Computed values

## rock salt silver(I) chloride [Fm-3m, cubic], (001) surface plane, 10.9 Å film
DFT-PBE results
remark: doubtful: it includes the strain energy of another functional's geometry
surface energy γ: 0.10 J/m^2

## Co3Ge2 [P-6m2, hexagonal], (11-20) surface plane, 5.8 Å film
DFT-PBE results
D(E) averaged from about 0.2 eV below to about 0.2 eV above EF: 1.047 states/eV per atom
spin polarization around the Fermi energy: -46.09 %
maximum local spin moment: 1.060 Bohr magnetons

## ScIn3O6 [Cm, monoclinic]
DFT-r2SCAN results
cell volume per atom: 13.0 A^3/atom

## CoPdNi [P3m1, trigonal]
PET-OMat-S (machine-learned potential) results
C44: 69.64 GPa

## NaNO2 [Imm2], (010) surface, 10.8 Å film
DFT-r2SCAN results
VBM depth below vacuum: 6.60 eV

## GaB2P3 [P3m1]
DFT-PBE results
calculated HOMO-LUMO gap: 0.037 eV

## Ga3Te2Se, Sb substituting for Te (site 4 of 4) in a sheet, 8.33% Sb
DFT-PBEsol results
remark: doubtful
total spin magnetic moment of the cell: 0.500 Bohr magnetons
maximum local spin moment: 0.063 Bohr magnetons

## CsCaH3 [R-3m], neutral Cs vacancy, under -1% of biaxial strain in the (111) plane (on the ordered crystal's own axes), 45-atom cell
DFT-PBE results
remark: doubtful
total spin magnetic moment of the cell: 0.000 Bohr magnetons
maximum local spin moment: 0.000 Bohr magnetons

## MgCdSSe [P3m1, trigonal]
GLLB-SC results
calculated energy band gap: 3.21 eV

## bismuth(III) telluride [R-3m, rhombohedral], two-dimensional (2D) nanosheet, 2 layers
HSE03 results
calculated direct band gap: 0.796 eV
expt.: bulk Bi2Te3 (R-3m): smallest direct gap 0.18 eV

## Cd2SeTe [P3m1], (11-20) surface, 11.3 Å film
DFT-PBE results
surface energy γ: 0.17 J/m^2

## CaBiS2F [P4/nmm, tetragonal], two-dimensional (2D) nanosheet, 2 layers
r2SCAN+D3(BJ) results
VBM depth below vacuum: 5.01 eV

## ScAlN2 [P3m1, trigonal], (11-20) surface plane, 5.0 Å film
DFT-PBE results
conduction band minimum below the vacuum level: 2.29 eV

## Mg2ZnO3 [P-3m1, trigonal]
DFT-PBEsol results
calculated largest energy gap near the Fermi level: 2.836 eV
calculated HOMO-LUMO gap: 2.836 eV

## Cu3Mg3P4 [P-43m, cubic]
SevenNet-0 (machine-learned potential) results
cell volume per atom: 17.6 A^3/atom

## HfTiVN3 [P3m1]
LAK results
D(E) averaged from about 0.4 eV below to about 0.4 eV above EF: 0.499 states/eV per atom